## hydroxylated (1̄11) face of monoclinic-phase HfO₂ bearing 2.3 terminal and 2.3 bridging OH groups per square nanometer, C atom (bonded to 4 C) of intact adsorbed dicobalt hexacarbonyl tert-butylacetylene, adsorbed at an areal density of 0.76/nm²
r²SCAN ΔSCF on r²SCAN+rVV10 geometries results
remark: its lab check passed, but had no case like this; less sure, as electrons probably drifted into a level that the hole pulls down
binding energy E_b of the carbon 1s level with respect to the vacuum level of the surface without adsorbates (calibrated to one measured line): 291.12 eV

## OCH₃-functionalized α-cristobalite SiO₂(101) (4.9 groups/nm²), surface C atom (bonded to 2 H and O, and to O of the adsorbate; 0.1 Å below the adsorbate-free surface's top heavy atom) beside reacted atomic O (turned into OH (with H from the slab, on C)), adsorbed at an areal density of 0.61/nm²
r²SCAN ΔSCF on r²SCAN+rVV10 geometries results
remark: its lab check passed, but had no case like this; other products may be lower
binding energy E_b of the carbon 1s level with respect to the vacuum level of the surface without adsorbates (calibrated to one measured line): 292.58 eV